Computed values

## TiSi3C4 in Amm2
revTPSS results
remark: doubtful: it includes the strain energy of another functional's geometry
formation energy from the elements: -0.21 eV/atom

## NbNaF3 in Imma
PBEsol results
remark: doubtful: the cells may be in different spin or electronic states, so their differences needn't come from the stated change
formation energy from the elements: -2.07 eV/atom

## Ge5SSe4 in I4/m
PBEsol results
formation energy from the elements: -0.26 eV/atom

## Mn2KF7 in Cmmm
HSE06 results
remark: doubtful: it includes the strain energy of another functional's geometry
formation energy from the elements: -2.74 eV/atom

## KUCuSe3 in Cmcm
LDA results
formation energy from the elements: -0.96 eV/atom

## PtIrSr2 in R3m
HSE06 results
remark: doubtful: it includes the strain energy of another functional's geometry
formation energy from the elements: -0.50 eV/atom

## SnSi3O6 in R-3
rev-vdW-DF2 results
formation energy from the elements: -1.83 eV/atom

## TaZrSe2Te2 in P-3m1
r2SCAN+rVV10+SOC results
formation energy from the elements: -0.98 eV/atom

## CoNi in Pm-3m
RPA@PBEsol results
remark: doubtful: it includes the strain energy of another functional's geometry
formation energy from the elements: 0.11 eV/atom

## Ti2NbSiGe5 in C2
PBEsol results
formation energy from the elements: -0.52 eV/atom

## Co4MoHf5 in P4/mmm
r2SCAN results
formation energy from the elements: -0.33 eV/atom

## IrRu5Nb2 in Pmmm
PBEsol results
formation energy from the elements: -0.23 eV/atom

## Ni5AuPt4 in P4/mmm
PET-OMat-S (machine-learned potential) results
formation energy from the elements: -0.06 eV/atom

## Pd2Co in Pnma
PET-OMat-S (machine-learned potential) results
formation energy from the elements: 0.03 eV/atom

## Pb3SnSTe3 in P3m1
SevenNet-l3i5 (machine-learned potential) results
formation energy from the elements: -0.26 eV/atom

## La7O5F11 in C2
r2SCAN results
remark: doubtful: it includes the strain energy of another functional's geometry
formation energy from the elements: -4.28 eV/atom